Computed values

[rev-vdW-DF2] hydroxylated α-cristobalite SiO₂(101) (single silanols, 4.9 OH/nm²), band of the symmetric C-H stretch of CH3 bonded to N (mixed with the C-H stretch of CH3 bonded to N; 6 modes per cell) at the reacting site after the step Hf-O-H* + Hf(NMe2)4 → Hf-O-Hf(NMe2)3* + HNMe2 (earlier: HfCl4 binds at O-H and loses Cl as HCl, then H2O replaces the grafted group's Cl with OH, releasing HCl (three times)), 1.6 nm² per periodic cell (remark: not checked against measurements; the product may have lower forms): integrated IR absorption intensity per cell, polarised along the surface normal = 180 km/mol